PbIrZr (P-62m, No. 189) was studied in PET-MAD-S 1.6 (machine-learned potential), where its mean atomic volume equals 20.1 Å3/atom. Within optPBE-vdW, C15 Ni2La (Fd-3m, No. 227) is found to have a density of states N(E) averaged over approximately E_F ± 0.2 eV of 0.611 states/eV per atom. Fe2NbV3 (P4/mmm, No. 123) was studied in r2SCAN+rVV10 (remark: doubtful), where its mean atomic volume equals 13.7 Å3/atom. Within DFT-HSE06, Pd8Ga2Bi (C2/m) (on the lattice of Pd8Si2Bi) is found to have a density of states N(E) averaged over approximately E_F ± 0.4 eV of 0.304 states/eV per atom. Experiment gives Al3Pd2U (P6/mmm) an ordered moment of 0.85 μB (hexagonal, for U). Al3Pd2U (P6/mmm, No. 191) was studied in HISS (remark: not the ground state), where its density of states N(E) averaged over approximately E_F ± 0.2 eV equals 0.320 states/eV per atom, its degree of spin polarisation around E_F equals -14.10 % and its maximum site-projected spin moment equals 2.660 μB. Within DFT-HSE06, Mg3Hg3Se4Te2 (P3m1) (at 1 GPa) is found to have a mean atomic volume of 29.4 Å3/atom. SnSc2GeSb2Te8 (Pm, No. 6) was studied in vdW-DF2, where its computed lowest direct band-gap energy E_dir equals 0.561 eV. InB4P5 (R3m) was studied in DFT-r2SCAN, where its heat of formation equals -0.25 eV atom⁻¹.